Compound & Theory & Result \\
\hline
sample 4 of the Sn-doped a-Ti0.62Si0.38/Si contact (dopant on Si site 11 of the film, coordination shell of 9 Ti) & PET-MAD (a learned potential, unrelaxed) & segregation energy from the bulk 0.0763 eV \\
Si-site Ga at the junction of amorphous Ti0.62(Si,Ge)0.38 with Si0.5Ge0.5 (sample no. 3, layer 2, site no. 1, local environment: 1 Ge, 3 Si) & r²SCAN (VASP, relaxed) & segregation energy from the bulk -0.301 eV; shift of the electron barrier 0.112 eV; volume added by the dopant 0.528 Å³ \\
In for Si in plane 5 (site 1, with 4 Si as neighbours) at a contact of amorphous Ti0.50Si0.50 on Si, sample 3 & r²SCAN (VASP, relaxed, spin orbit: False) & segregation energy from the bulk -0.625 eV; shift of the electron barrier 0.856 eV; volume added by the dopant 7.01 Å³ \\
Se impurity occupying Si site 4 in the amorphous Ti0.50Si0.50 contact film on Si (sample 18, neighbouring atoms: 2 Ti and 3 Si) & r²SCAN (our DFT code, unrelaxed) & segregation energy from the bulk -1.60 eV; shift of the electron barrier -0.316 eV \\
substitutional As on Ge site 4, coordinated by 2 Ti, 2 Ge and 1 Si, in atomic layer 2 of the Si0.5Ge0.5/amorphous Ti0.50(Si,Ge)0.50 interface (sample 10) & r²SCAN (VASP, relaxed) & segregation energy from the bulk -0.784 eV; shift of the electron barrier -0.134 eV; volume added by the dopant -0.492 Å³ \\
wide sample 9 of the Se-doped a-Ti0.50(Si,Ge)0.50/Si0.5Ge0.5 contact stack (dopant on Ge site 11 of the film, coordination shell of 4 Ti) & PET-MAD (a learned potential, unrelaxed) & segregation energy from the bulk -2.68 eV \\
S for Ge in the film (site 1, with 3 Ge and 1 Si as neighbours) at a contact of amorphous Ti0.50(Si,Ge)0.50 on Si0.5Ge0.5, sample 17 & r²SCAN (VASP, relaxed) & segregation energy from the bulk -1.64 eV; shift of the electron barrier -0.340 eV; volume added by the dopant 13.8 Å³ \\
Ga for Si in plane 1 (site 2, with 2 Ti and 3 Si as neighbours) at a contact of amorphous Ti0.50Si0.50 on Si, sample 6 & PET-MAD (a learned potential, unrelaxed) & segregation energy from the bulk -0.356 eV \\